Calculated properties

Task: estimate the r2SCAN meta-GGA result for As1 N1 Zr3 in Cmcm, No. 63.
Answer: bulk modulus 170 GPa

Q: What does r2SCAN meta-GGA give for Cu1 Ga2 La1 in Cmcm, No. 63?
A: The bulk modulus is 83 GPa.

Q: What does r2SCAN meta-GGA give for Ir1 La6 O12 in R-3, No. 148?
A: The bulk modulus is 130 GPa.

Q: What does r2SCAN meta-GGA give for Ag23 F8 K1 S8 in P1, No. 1?
A: The bulk modulus is 53 GPa.